DFT results

Compound; Symmetry; System; Method; Remark; Formation energy [eV]
Ac2NOCl; No. 156; neutral vacant N site, 30-atom host supercell, chemical potentials taken from the elemental phases; SevenNet-l3i5 (machine-learned potential); -; 2.78
K2YSbS4; No. 10; neutral Y-on-K antisite (site 1 of 2), 32-atom host supercell, chemical potentials taken from the elemental phases; DFT (PBEsol); -; 0.18
RbLaS2; No. 166; neutral vacant Rb site, 28-atom host supercell, chemical potentials taken from the elemental phases; hybrid DFT (HSE06); doubtful: it includes the strain energy of another functional's geometry; 4.15
Rb2PdHg2Cl8; No. 12; neutral vacant Hg site, 26-atom host supercell, chemical potentials taken from the elemental phases; DFT (r2SCAN); -; 1.73
HfFePdAl; No. 119; neutral vacant Pd site, 32-atom host supercell, chemical potentials taken from the elemental phases; PET-OMat-S (machine-learned potential); -; 1.63
V4AuCuC2; No. 187; neutral vacant vanadium site (site 2 of 2), 32-atom host supercell, chemical potentials taken from the elemental phases; DFT-LDA; doubtful: it includes the strain energy of another functional's geometry; 4.15
In2STe2; Fdd2; neutral Te vacancy, 30-atom cell, from the pure elements; hybrid DFT (HSE06); -; 1.48
Pb4SnSe4Te; No. 8; neutral vacant Pb site (site 4 of 4), 30-atom host supercell, chemical potentials taken from the elemental phases; SCAN; doubtful: it includes the strain energy of another functional's geometry; 1.74